Calculated properties

When Cu4MgSn (F-43m, no. 216) is calculated with a learned potential, quasi-harmonic to first order, on a structure that the potential relaxed and DFT didn't, the average linear thermal expansion coefficient at room temperature (machine-learning potential) is 17.2 ×10⁻⁶ K⁻¹, the mean α_L (ML potential, 300–1000 K) is 17.8 ×10⁻⁶ K⁻¹, the Grüneisen parameter γ at room temperature (MLIP) is 2.01, the thermal pressure coefficient αK_T at room temperature (MLIP) is 5.50 MPa/K, the MLIP-predicted coefficient of thermal expansion α_a at room temperature is 17.2 ×10⁻⁶ K⁻¹ and the coefficient of thermal expansion in the b direction at room temperature calculated with a machine learning interatomic potential is 17.2 ×10⁻⁶ K⁻¹.